r²SCAN predicts that the (001) surface of CeCo2Si2 (space group I4/mmm) has a surface formation energy of 1.6 J/m².
r2SCAN+rVV10 gives a (001)-oriented CsAu<sub>3</sub>Ga<sub>2</sub>Sb<sub>2</sub> surface (space group P-4m2, #115) a surface formation energy of 0.4 J/m².
GGA-PBE gives a (311)-oriented rock-salt LaO surface a surface formation energy of 0.9 J/m².
r2SCAN+rVV10 predicts that the (111) surface of InTeBr (space group P21/c) has a surface formation energy of 0.2 J/m².
r²SCAN predicts that the (100) surface of SrYNi4 (space group F-43m) has a surface formation energy of 1.0 J/m².
r2SCAN+rVV10 predicts that the (001) facet of omeiite (OsAs<sub>2</sub>) has a surface formation energy of 2.1 J/m².
r²SCAN predicts that a (111)-oriented Ca<sub>2</sub>Ir<sub>2</sub>Si surface (space group C2/c, #15) has a surface formation energy of 1.2 J/m².
GGA-PBE gives a (010)-oriented Ba<sub>2</sub>BiSb<sub>2</sub> surface (space group Immm, #71) a surface formation energy of 0.3 J/m².
r²SCAN gives a (100)-oriented β-PtO<sub>2</sub> surface (space group Pnnm, #58) a surface formation energy of 2.0 J/m².
r²SCAN predicts that the (201) facet of testibiopalladite (PdSbTe) has a surface formation energy of 0.6 J/m².
r2SCAN+rVV10 gives the (001) surface of Ba3BiAlO3 (space group P21/m) a surface formation energy of 0.5 J/m².
r2SCAN+rVV10 gives a (01-12)-oriented Na<sub>3</sub>TaI<sub>2</sub>F<sub>6</sub> surface (space group P-3, #147) a surface formation energy of 0.2 J/m².
r²SCAN predicts that the (01-12) surface of Hf2VIr3 (space group R-3m) has a surface formation energy of 2.5 J/m².
r2SCAN+rVV10 gives a (100)-oriented Pa<sub>3</sub>SnB surface (space group Pm-3m, #221) a surface formation energy of 1.4 J/m².
r²SCAN predicts that a (101)-oriented ThRhGe surface (space group Pnma, #62) has a surface formation energy of 1.1 J/m².
GGA-PBE predicts that a (100)-oriented rock-salt LaSb surface has a surface formation energy of 0.5 J/m².